| Crystal | Symmetry | Method | Remark | Net moment [μB per atom] |
|---|---|---|---|---|
| CuBeAuSnTe<sub>4</sub> | I-4 | HSE06+D3 | - | 0.00 |
| Li<sub>2</sub>Ti<sub>3</sub>Pd<sub>2</sub>AgIn<sub>3</sub> | Imm2 | HSEsol | - | 0.00 |
| Y<sub>3</sub>Au<sub>3</sub>Bi<sub>4</sub> | P3m1 | r2SCAN+rVV10 | - | 0.00 |
| Sr<sub>3</sub>NdO<sub>4</sub> | Pm-3m | r2SCAN | 4f moments left out | 0.00 |
| LaTaON2 | Pna21 | rev-vdW-DF2 | - | 0.00 |
| CdMn3Sb4O14 | P3121 | r2SCAN+U | the magnetic order is undecided | 0.23 |
| Ba9Pb16Zr6Ti2O25Se2S14 | Fmm2 | r2SCAN | - | 0.00 |
| Nb<sub>2</sub>ON<sub>2</sub>F | Cmmm | PBEsol | - | 0.00 |
| alpha-calcium metasilicate | C2/c | PBE0 | - | 0.00 |
| HfZrIr2Sb2 | P-4m2 | r2SCAN | - | 0.00 |
| LaSbSiO<sub>6</sub> | P2<sub>1</sub>/c | HSE06 | - | 0.00 |
| Suzuki phase Na<sub>6</sub>CdCl<sub>8</sub> | - | r2SCAN | - | 0.00 |
| TiTa4B10 | Cmmm | r2SCAN | - | 0.00 |
| ErScNb2Ru4 | P4/mmm | r2SCAN | 4f moments left out | 0.00 |
| InI<sub>3</sub> (indium(III) iodide) | C2/m | r2SCAN | - | 0.00 |
| Y<sub>2</sub>W<sub>3</sub>O<sub>12</sub> (yttrium tungstate) | Pba2 | r2SCAN | - | 0.00 |
| SrCu<sub>2</sub>Ga<sub>8</sub> | I4/mmm | r2SCAN | - | 0.00 |
| Ta<sub>6</sub>Nb<sub>2</sub>O<sub>13</sub>F<sub>11</sub> | C2/m | PBEsol | - | 0.00 |
| Au<sub>4</sub>Ga<sub>3</sub> | I-43d | r2SCAN | - | 0.00 |
| Sr<sub>4</sub>Fe<sub>4</sub>O<sub>11</sub> | Cmmm | r2SCAN+U | - | 0.00 |
| Be<sub>2</sub>VN<sub>3</sub> | Cmc2<sub>1</sub> | r2SCANh | - | 0.00 |
| V2Ir2Ge7Si2 | Imm2 | HSE06 | - | 0.00 |
| Zr<sub>2</sub>Nb<sub>7</sub>Pb | R-3m | r2SCAN | - | 0.00 |
| Cd<sub>2</sub>GaC | P-31m | r2SCAN | - | 0.00 |